{"formula": "amorphous InGaZnO4", "case": "Ga atom (bonded to 4 O; 2.36 Å from the defect) at an O vacancy (charge +2; the missing O was bonded to 1 In, 1 Ga and 2 Zn; nearest metals Zn at 1.9 Å, Ga at 2.4 Å, Zn at 2.5 Å, In at 2.6 Å and Ga at 3.4 Å)", "xc": "LAK on r²SCAN geometries", "remark": "such values missed their lab check; a learned potential made the glass; includes a lasting rearrangement of the glass", "C_Q(⁷¹Ga) [MHz]": 18.3}